Calculated properties

When polar orthorhombic (Pca21) Hf0.5Zr0.5O2 with Ge on 6.25% of the cation sites ((001) film at -1% biaxial strain, one quasi-random Hf15Zr15Ge2O64 cell) is calculated with r2SCAN+rVV10, the average AIM (Bader) charge of Ge is 2.52 e, the average AIM (Bader) charge of Hf is 2.73 e, the average AIM (Bader) charge of Zr is 2.69 e and the average AIM (Bader) charge of O is -1.35 e. We ran r2SCAN+rVV10 on polar orthorhombic (Pca21) ZrO2 with Ge on 6.25% of the cation sites ((001) film at -3% biaxial strain, one quasi-random Zr30Ge2O64 cell) and found that its average AIM (Bader) charge of Ge is 2.53 e, its average AIM (Bader) charge of Zr is 2.68 e and its average AIM (Bader) charge of O is -1.34 e. We ran r2SCAN+rVV10 on Pbcn Hf₀.₅Zr₀.₅O₂ with Ge on 3.12% of cation sites and uncompensated O vacancies on 1.56% of O sites (stress-free, one quasi-random Zr16Hf15GeO63 cell) and found that its average AIM (Bader) charge of Ge is 1.39 e, its average AIM (Bader) charge of Hf is 2.73 e, its average AIM (Bader) charge of Zr is 2.70 e and its average AIM (Bader) charge of O is -1.36 e.